- Gd(NO3)3 [P21/c]: r²SCAN+rVV10 mean electron effective mass 5.30 electron masses
- Mg$_4$Pt$_{15}$Sn [P4/mmm, No. 123]: DFT (r2SCAN) interband ε2 (3 eV) 13, interband ε2 (5 eV) 6.1